First-principles data

Within optB88-vdW//rev-vdW-DF2, the reaction IrH(PF3)4(g) + Al(C2H5)3(g) → IrAl(s) + 4 PF3(g) + 3 C2H4(g) + 2 H2(g) (remark: this method missed its lab check, putting depositions too far uphill) is found to have a reaction energy without zero-point or thermal corrections of 2.83 eV, a ΔrG at 200 °C, pi = 1 bar for every gas of -2.56 eV, a ΔrG at 300 °C, pi = 1 bar for every gas of -3.53 eV and a ΔrG at 400 °C, pi = 1 bar for every gas of -4.49 eV.
Ti(CH3)CpCl2 adsorbed on Al-terminated Al3Ti(110) was studied in rev-vdW-DF2, where its r(Ti–H) within the adsorbate equals 2.15 Å and its longest Ti-Cl bond length in the adsorbate equals 2.45 Å.